Crystal; Space group; Case; Method; Remark; Result
monoclinic ZrO2; P2_1/c, monoclinic; strontium-vacancy pair (Sr(Zr)–V(O)), charge -1, spin 1/2, on the O site with 3 Zr at a mean 2.09 Å, about C1 symmetry, nucleus: O with 4 Zr at 2.17 to 2.30 Å, 2.18 Å from the atom with the most spin; HSE06; -; local p-channel spin population (PAW-sphere projection) 0.009 electrons
a-InGaZnO (In:Ga:Zn = 1:4:1); -; "O atom (bonded to 1 In, 1 Ga and 1 Zn; 2.65 Å from the defect) at an O vacancy holding two H (charge 0; as two H on metals; the missing O was bonded to 1 In, 1 Ga and 1 Zn; nearest metals Zn at 2.1 Å, Ga at 2.2 Å, In at 2.6 Å, Ga at 2.8 Å and Zn at 3.1 Å)"; HSE06 on r2SCAN geometries; "such values missed their lab check; a learned potential made the glass"; ¹⁷O quadrupolar coupling constant C_Q 4.72 MHz